First-principles data

At the HSEsol level, the (110) surface of MgPd5Al4 (P4/mmm) (4.3 Å film) shows a work function of 4.64 eV. According to mBEEF, the (110) surface of MgTiZn2 (Fm-3m) (8.9 Å film) has a work function of 4.48 eV. At the r2SCAN meta-GGA level, the (10-11) surface of Fe7Pt6 (R-3m) (12.2 Å film) shows a work function of 4.78 eV. At the vdW-DF2 level, a two-dimensional structure of ZrCl shows a work function of 4.58 eV.